Computed values

| Formula | System | Method | Remark | Result |
|---|---|---|---|---|
| 2×1-reconstructed Si(100) with both atoms of each dimer terminated by one H apiece | reaction RuCpEt(CO)2 → Ru(C5H5)(CO)2* + Et* (opening one of the surface's Si-Si bonds; RuCpEt(CO)2 = dicarbonyl(cyclopentadienyl)(ethyl)ruthenium), at a gas pressure of 10 Pa, in a 1.18 nm² simulation cell | transition-state theory on r2SCAN+rVV10 | this method missed its lab check on sticking probabilities; with estimated vibrations | lg(A/s⁻¹) for the forward reaction of the adsorbed reactant, T = 250 °C 13.3; log10 of the first-order rate constant for reaction of the adsorbed species, in s⁻¹, at 250 °C -7.5 |
| otherwise H-terminated 4H-SiC(000-1) with bilayer steps | reaction SiCl2(g) + CH3* → CH2(SiHCl2)* (insertion in a surface bond) at a surface Si atom at a step's edge, neighbouring Si site occupied by H, cell area 2.62 nm² | rev-vdW-DF2//r2SCAN+rVV10 | not checked against measurements | energy barrier measured from the adsorbed state 2.11 eV; transition-state energy relative to the separated reactants 1.46 eV; activation energy of the reverse reaction 3.07 eV; overall reaction barrier, maximum energy rise from any state to a subsequent state 2.11 eV |
| all-amorphous Y2O3-on-SiO2 stack | mean line of the regular Si atoms inside the amorphous SiO2 in a stack | HSE06 ΔSCF | one small model of the interface | Si 2p core level to amorphous Y2O3 VBM energy separation (calibrated to one measured peak) 101.19 eV |
| the reaction TiBr4(g) + 11/6 (CH3)2NNH2(g) → TiN(s) + 11/6 CH3NCH2(g) + 1/6 N2(g) + 4 HBr(g) + 1/2 NH3(g) | - | optB88-vdW//rev-vdW-DF2 | this method missed its lab check, putting depositions too far uphill | ΔE_el for the reaction 1.72 eV; reaction free energy at 200 °C with each gas at 1 bar -1.35 eV; reaction free energy at 300 °C with each gas at 1 bar -1.86 eV; reaction free energy at 400 °C with each gas at 1 bar -2.37 eV |
| a-InGaZnO4 at a low density of 4.75 g/cm³ | Ga atom (bonded to 4 O at 1.80 to 1.88 Å) (the higher in coupling of 2 such), melt-quench model no. 4, without defects | LAK on r2SCAN geometries | such values missed their lab check; a learned potential made the glass | C_Q (e²qQ/h) of ⁷¹Ga -15.9 MHz |
| bare Co(0001) versus amorphous HfO2 with 6.7 OH per nm² | initial uptake of MoO2Cl2 with no inhibitor, precursor at 10 Pa | transition-state theory on r2SCAN+rVV10 (no better than guessing on published processes) | this method missed its lab check on sticking probabilities; first steps on ideal surfaces, not a film's selectivity; one patch of a glass that a learned potential made; this approach missed its lab check on selectivity; uptake on Co(0001) may be too high | log10[uptake rate on Co(0001) / uptake rate on HfO2] at 250 °C 0.0; log10[uptake rate on Co(0001) / uptake rate on HfO2] at 400 °C 0.0; log10[uptake rate on Co(0001) / uptake rate on HfO2] at 550 °C 0.0 |
| T-phase (P42/nmc) ZrO2 (100) film with 8 layers of metal ions and vacuum on both sides | indexing cell 3.6 Å × 3.6 Å × 5.2 Å, HCl uptake of 3 per 37 Å² per side | r2SCAN+rVV10 | not checked against measurements; rough, as the bare film leaves this phase | E_ads per HCl on the clean slab (negative if exothermic) -1.487 eV |
| borophosphosilicate glass with three B and two P to 14 Si (modelled as Si28B6P4O75) | reaction P=O + HF → P(F)-OH of one molecule with one P=O bond, at one 1.45 Å bond picked as typical, with the attacked P bonded to O at 1.45, O at 1.57, O at 1.57 and O at 1.58 Å, and the double bond's O to P at 1.45 Å, the 2nd of 2 such, with the molecule beside it, before it reacts | r2SCAN+rVV10 | the glass is a bond-switching model | distance from the attacked P to the double bond's O 1.47 Å; r(P_attacked–F_molecule) 3.46 Å; internuclear distance r from the transferred H to the F of the attacking molecule 0.97 Å; distance from the double bond's O to the transferred H 1.56 Å |
| polar o-phase (Pca21) HfO2 (101) film with 3 layers of metal ions and vacuum on both sides | polar axis [001], no adsorbates, faces labeled by the initial (as-cut) polarization direction | HSE06 on r2SCAN+rVV10 geometries | not checked against measurements | bulk energy of the parent phase with respect to monoclinic P21/c bulk 72.4 meV per cation |
| conversion of adsorbed MoCl5 and adsorbed SiCl3 into adsorbed MoCl4 and adsorbed SiCl4 on Si-terminated tetragonal MoSi2(112) | - | optB88-vdW//rev-vdW-DF2 | the same calculation in rev-vdW-DF2 missed its lab check; a lower path, on which other bonds change too, may exist; further bonds break past the saddle | activation energy relative to the separately adsorbed reactants 1.41 eV |
| reaction Mo((CH3)3CNH)((CH3)3CN)(NH)* → Mo((CH3)3CNH2)((CH3)3CN)N* on Mo/N-terminated β-Mo2N(001) | - | rev-vdW-DF2 | - | stretched N-H bond length in the TS geometry (bond breaking) 1.37 Å; N–H distance in the transition state, forming bond 1.34 Å; ν‡ (magnitude of the imaginary frequency, fixed slab) 1478 cm^-1; net Bader charge on the adsorbate in the activated complex -1.01 e; ZPVE correction to the forward barrier height -0.12 eV |
| gaseous Co(NH2)(CO)2 | - | ωB97M-V//ωB97X-D3(BJ) | a ground state's spin is unsure | multiplicity of the electronic ground state 3 |